First-principles data

| Compound | Case | Method | Remark | Energy of the initial state relative to the neutral dangling bond alone, H2 in the gas and a hole at the valence edge of 4H-SiC [eV] |
|---|---|---|---|---|
| O dangling bond (backed by one Si) near the interface of SiO2 on the polar faces of 4H-SiC | 3.3 Å into the amorphous SiO2 from interface 1, the Si face, (0001), of 4H-SiC against SiO2, total charge +1, reaction: O-H + H in a bond of the channel → bare O + H2 | r2SCAN meta-GGA | one path at one site in one model; the bonds that change differ from those named; an end point may not be fully relaxed; the path dips below its start; not checked against measurements | -2.85 |